{"compound": "rhombohedral ordered LuTe0.5S0.5", "space_group": "R3m", "method": "HSE", "energy of formation [eV/atom]": -1.70}
{"compound": "SrO2", "space_group": "Cmcm", "system": "+1.5% uniaxial strain along [001]", "method": "r²SCAN", "lowest optical phonon at the zone centre (negative if imaginary) [cm⁻¹]": 91.75, "mean electronic relative permittivity": 2.667, "long-wavelength refractive index (mean over directions)": 1.633}